DFT results

Within DFT (PBEsol), Zr4NiSn intermetallic (space group P4/mcc) is found to have a density of states within about 0.4 eV of the Fermi level of 1.180 states/eV per atom.

A (010) slab of La3Bi7 intermetallic (t ≈ 13 Å, outermost Bi atoms replaced with Sb) was studied in DFT (PBEsol), where its density of states within about 0.2 eV of the Fermi level equals 0.494 states/eV per atom.